Formula & Space group & Case & Method & Remark & Result \\
\hline
magnesium silicide & No. 225 & (311) face, 5.7 Å thick layer & DFT-HSE06 & doubtful: it includes the strain energy of another functional's geometry & surface energy 1.3 J/m2 \\
InSrClBr2 & No. 11 & neutral point defect Va_Cl, 30-atom host supercell, chemical potentials taken from the elemental phases & DFT-HSE06 & doubtful: a label or description may not fit the structure that was computed & formation energy 3.3 eV \\
PdCo3Fe4 & No. 139 & (100) face, 9.6 Å thick layer & HISS & doubtful: it includes the strain energy of another functional's geometry & surface energy 1.8 J/m2 \\
PtZrSe2Te2 & No. 164 & neutral point defect Va_Pt, 24-atom host supercell, chemical potentials taken from the elemental phases & DFT (LDA) & doubtful: it includes the strain energy of another functional's geometry & formation energy 2.4 eV \\
UNCl & P4/nmm & S substituting for N, 1 in 8 & DFT-HSE06 & - & net spin moment of the cell 17 μB; largest spin moment on one atom 1.740 μB \\
LaGa3 & C2/m & (010) surface, 10.6 Å film & PET-OMat-S (machine-learned potential) & - & surface energy 0.8 J/m2 \\
Al6GaYN8 & No. 111 & neutral point defect Ga_Al (site 1 of 3), periodic cell with 32 atoms & GW (G0W0 from r2SCAN) & - & computed widest gap near the Fermi level 3.903 eV; computed gap between filled and empty levels 3.903 eV \\
AlGa4Fe & No. 140 & - & vdW-DF2 & - & net magnetic moment 0.2 μB/atom \\
HgGa4Sb4Te & R3m & - & DFT-HSE06 & - & volume 30 Å³/atom \\
Ca6SbP5 & No. 157 & - & DFT (LDA) & - & formation energy -1.1 eV/atom \\
hcp Ag & P63/mmc & Fe substituting for Ag, 1 in 36 & r2SCAN+rVV10 & doubtful & net spin moment of the cell 3.538 μB \\
AlCu5Co & No. 107 & (100) face, 5.2 Å thick layer & DFT-r2SCAN & doubtful: the cells may differ in a second way, such as a distortion that only some of them made, so their differences needn't come from the stated change & distance between the film's outermost nuclei 4.390 Å \\
Y8GeAs3Te3 & No. 166 & neutral point defect Va_Y (6-fold site), periodic cell with 30 atoms & r2SCAN+SOC & - & density of states within about 0.4 eV of the Fermi level 0.355 states/eV per atom \\
Bi3Sc2SbTe9 & No. 1 & neutral point defect Va_Bi (site 1 of 3), 30-atom host supercell, chemical potentials taken from the elemental phases & optB86b-vdW & doubtful: it includes the strain energy of another functional's geometry & formation energy 2.0 eV \\
SnGe4Si & No. 1 & point defect In_Sn (next to 2 Ge and 2 Si), substituted fraction x = 1/4 & DFT-r2SCAN & - & density of states within about 0.4 eV of the Fermi level 0.149 states/eV per atom \\
Ga8In2P5Sb5 & No. 8 & neutral point defect Va_Ga (site 8 of 8), 40-atom host supercell, chemical potentials taken from the elemental phases & DFT-r2SCAN & - & formation energy 1.7 eV \\
Rh3Sc2Y & No. 123 & point defect Ir_Rh (13-fold site), substituted fraction x = 1/12 & DFT-r2SCAN & - & lattice constant a 3.251 Å; lattice constant c 10.01 Å; mean distance from the doped site to its 13 nearest neighbours 3.003 Å; change in volume per atom 0.026 % \\
Mo3Nb2Ti & No. 123 & - & DFT-r2SCAN & - & lattice constant a 3.202 Å; lattice constant c 9.575 Å; density 8.822 g/cm³; mean distance to the nearest neighbour 2.766 Å; shortest distance between two atoms 2.762 Å \\
Sn3Ge7Si2 & No. 8 & point defect As_Ge (site 3 of 7), substituted fraction x = 1/21 & MS0 & - & density of states within about 0.4 eV of the Fermi level 0.155 states/eV per atom \\
InNa4Br5 & - & (100)-oriented slab, thickness ≈ 14 Å, indexed as {310} in the underlying cubic cell, K substituted for the outermost Na & HISS & - & electron affinity 1.1 eV \\
Al4NiPtCu2 & No. 123 & - & DFT-PBEsol & - & computed band gap 0.0 eV \\
LiNbO3-type ULiO3 & - & (11-20) face, 8.1 Å thick layer & DFT-PBEsol & - & ionization energy 3.5 eV \\
MgIn8 & I4/mmm & (001) surface, 4.9 Å film & PET-OMAD-S (machine-learned potential) & - & surface energy 0.5 J/m2 \\
Zn2Hg3BeTe6 & No. 8 & neutral point defect Va_Zn (site 2 of 2), 36-atom host supercell, chemical potentials taken from the elemental phases & r2SCAN+D3(BJ) & - & formation energy 2.0 eV \\